DFT results

We ran r2SCAN+rVV10 on a surface O atom (bonded to 2 H and Hf; donating an H bond to Cl, donating an H bond to O; 1.2 Å below the adsorbate-free surface's top heavy atom) beside intact adsorbed AlCl3 on amorphous HfO2 surface at a coverage of 6.7 OH per nm² (0.84 nm⁻² coverage) (remark: one small patch, and a learned potential made the glass; a bond of the surface opens) and found that its shortest bond length O-H is 0.98 Å, its longest bond length O-H is 1.03 Å, its bond length O-Hf is 2.14 Å, its hydrogen-bond length from H to its acceptor (donated to O) is 1.53 Å and its hydrogen-bond length from H to its acceptor (donated to Cl) is 2.12 Å.